When hexagonal Rb5AgTe3 (P-62m) is calculated with GGA-PBEsol (remark: doubtful), the hole effective mass (harmonic mean over directions) is 2.578 mₑ.
We ran PW91 on rhombohedral CaLu2ZrCu4 (R-3m) (+1.5% axial strain in the [0001] direction) and found that its near-Fermi-level density of states (DOS, window half-width ≈ 0.2 eV) is 0.750 states/eV per atom.
When tetragonal Bi2Se2Te (I-4m2) is calculated with GGA-PBEsol, the formation energy per atom is -0.05 eV per atom. In the lab, Bi2Se2Te (R-3m) shows a formation enthalpy of -128 kJ/mol.
When monoclinic WTaS4 (P21/m) (under 6 GPa pressure) is calculated with r2SCAN+rVV10, the near-Fermi-level density of states (DOS, window half-width ≈ 0.4 eV) is 0.300 states/eV per atom.
When trigonal WMoSe2Te2 (P3m1) (-1.6% axial strain in the [1-100] direction) is calculated with HSE, the theoretical electronic band gap is 0.84 eV.
We ran GLLB-SC on monoclinic CdZn3Te4 (Cm) ((001) biaxial strain, ε = -0.75%) and found that its electron band mass is 0.10 mₑ.
We ran GGA-PBEsol on orthorhombic YCrO3 (Pnma) (remark: not the ground state) and found that its maximum distance from O to its first-shell neighbors is 2.271 angstrom.
When AlCu (R-3m) (+1.5% uniaxial strain along [0001], other dimensions held) is calculated with GGA-PBE, the near-Fermi-level density of states (DOS, window half-width ≈ 0.2 eV) is 0.328 states/eV per atom, the avg. Fermi velocity v_F is 9.420 10⁵ m/s, the energy difference ΔE with respect to the unstrained lattice is 2.076 meV/atom and the tension-positive uniaxial stress is 3.486 GPa.